Crystal & Symmetry & Case & Method & Remark & Result \\
\hline
scandium indium nitride (Sc$_{2}$InN) & P6$_{3}$/mmc, #194 & (10-10) face, film thickness 11.2 Å & r2SCAN & - & surface energy 1.75 J/m² \\
Ir8Rh & - & (100) film, about 8 Å thick ({110} on the underlying cubic axes), with Co for the outermost Ir & LDA+SOC & - & density of states within about 0.2 eV of the Fermi level 1.496 states/eV per atom; largest spin moment on one atom 1.751 μB; largest orbital moment on one atom, in size 0.106 μB \\
manganese cobalt sulfide (Mn$_{2}$CoS$_{6}$) & C2/m, #12 & - & rVV10 & - & density of states within about 0.4 eV of the Fermi level 0.522 states/eV per atom; spin polarisation near the Fermi level 15.88 %; largest spin moment on one atom 2.727 μB \\
gallium aluminum nitride (Ga$_{5}$Al$_{3}$N$_{8}$) & Pm, #6 & In$_{Ga}$ center (site 2 of 5), 10% In-doped & HSE06 & - & calculated widest gap near the Fermi level 3.536 eV; calculated gap between filled and empty levels 3.536 eV \\
potassium lithium antimonide (KLi$_{2}$Sb) & Pmmn, #59 & (100) face, film thickness 14.2 Å & r2SCAN+rVV10 & - & electron affinity 2.54 eV \\
VNi2Al3 & P4/mmm & - & r2SCAN & - & formation energy -0.56 eV per atom \\
Pd-Ag compound Pd$_{4}$Ag$_{5}$ & C2/m, #12 & Pt$_{Pd}$ center (next to 8 Ag and 4 Pd), 1-in-16 replacement & PBEsol & - & density of states within about 0.4 eV of the Fermi level 0.522 states/eV per atom \\
Sn7Ge9 & Cm & neutral Sn vacancy (site 4 of 7), 48-atom cell, Sn-rich & HSE06 & doubtful: it includes the strain energy of another functional's geometry & formation energy 2.76 eV \\
rubidium potassium manganese chloride (RbKMn$_{2}$Cl$_{6}$) & Cmmm, #65 & - & r2SCAN & doubtful & hole mass (harmonic mean over directions) 0.651 m_e \\
Pu$_{2}$SeS & P4/mmm, #123 & - & MACE-MPA-0 (machine-learned potential) & - & elastic Debye temperature 234.9 K \\
Ir7SbSi10 & P1 & far pair & SCAN+rVV10 & doubtful: the cells may differ in a second way, such as a distortion that only some of them made, so their differences needn't come from the stated change & density of states within about 0.4 eV of the Fermi level 0.227 states/eV per atom \\
InZr$_{4}$SiC$_{2}$ & P$\bar{6}$m2, #187 & (11$\bar{2}$0) face, 6.6 Å film & r2SCAN & - & surface energy 1.92 J/m² \\